Calculations on the aqueous cleavage of the Si-N bond of Si(SiH3)2(NH2)-NHSiH3 (a cluster model of silicon-rich nitride) by acid hydrolysis with H3O⁺ (3 further explicit waters, etchant at 1 mol/L, associative path) with LC-ωPBE-D3(BJ)/SMD//B3LYP-D4 (remark: this method missed its lab check; no saddle was found, so a constrained structure stands in for it) yield a Gibbs free energy of TS3 (Si-N bond cleavage) relative to the separated reactants at 25 °C of -12.8 kJ/mol.
Calculations on the reaction Sn(OH)3-OSn(OH)2CH3 + HF (aqueous Sn–O cleavage, tin-oxo resist cluster model) (3 further explicit waters, etchant at 1 mol/L, a path on which the metal first binds the new group) with LC-ωPBE-D3(BJ)/SMD//B3LYP-D4 (remark: this method missed its lab check; in ωB97M-V/SMD it lies below a neighboring minimum, so is no barrier from that side; includes the metal's uptake of water; the metal may hold too few waters; forms with a further bridge, which can be much lower, were left out) yield a Gibbs free energy of TS3 (Sn-O bond cleavage) relative to the separated reactants at 25 °C of -32.3 kJ/mol.
Calculations on the aqueous oxidation of the Si-H bond of Si(OH)3-H by peracetic acid (3 further explicit waters, etchant at 1 mol/L, multistep oxidation) with ωB97M-V/C-PCM//B3LYP-D4 (remark: this method missed its lab check; probably too high, as this functional overestimates saddles with a long O-O bond) yield a Gibbs energy of the third transition state relative to the separated reactants (H-O forms, Si-H breaks, O-O breaks and 2 H transfers, 25 °C) of 111.2 kJ/mol.
Calculations on the breaking of the Si-O bond in a cluster model of SiO2, SiF3-OSi(OH)3, on reaction with HF in the aqueous phase (3 further explicit waters, etchant at 1 mol/L, associative path) with LC-ωPBE-D3(BJ)/SMD//B3LYP-D4 (remark: this method missed its lab check; in ωB97M-V/SMD it lies below a neighboring minimum, so is no barrier from that side) yield a ΔG(TS3, H transfer) vs. separated reactants at 25 °C of 0.6 kJ/mol.